Cu3 In1 Mg3 (R-3m) by PET-OMat-S (machine-learned potential) => elastic constant C44 25.53 GPa, Poisson's ratio (Hill average) 0.281, longitudinal speed of sound in a polycrystal 4.471 km/s, transverse speed of sound in a polycrystal 2.467 km/s, elastic Debye temperature 312.9 K
Cu2 In4 Ni1 (I4/mmm) by SevenNet-0 (machine-learned potential) => elastic constant C44 22.40 GPa, Poisson's ratio (Hill average) 0.421, longitudinal speed of sound in a polycrystal 3.612 km/s, transverse speed of sound in a polycrystal 1.335 km/s, elastic Debye temperature 170.2 K
EuGe2-type calcium disilicide (P-3m1) by PET-OMAD-S (machine-learned potential) => elastic constant C44 41.60 GPa, highest zone-centre vibration of the computed cell 440.4 cm⁻¹, Poisson's ratio (Hill average) 0.298, longitudinal speed of sound in a polycrystal 6.015 km/s, transverse speed of sound in a polycrystal 3.226 km/s, elastic Debye temperature 390.7 K
Au1 Hf4 N2 S1 (P-6m2) by PET-OMat-S (machine-learned potential) => elastic constant C44 99.09 GPa, Poisson's ratio (Hill average) 0.280, longitudinal speed of sound in a polycrystal 4.601 km/s, transverse speed of sound in a polycrystal 2.543 km/s, elastic Debye temperature 340.6 K